DFT-r2SCAN gives WS2 in Pa-3, cubic (external pressure of 0.5 GPa) (remark: doubtful: it includes the strain energy of another functional's geometry) an enthalpy difference with respect to the R3m structure of 696.7 meV/atom.
DFT-PBE predicts that orthorhombic ZnSiN2 in Pna21, orthorhombic (external pressure of 5 GPa) (remark: doubtful: it includes the strain energy of another functional's geometry) has an enthalpy difference with respect to the R3m structure of -317.1 meV/atom.
DFT-PBEsol predicts that SrHfO3 in P4mm (at 10 GPa) has an enthalpy difference with respect to the R3m structure of -0.010 meV/atom.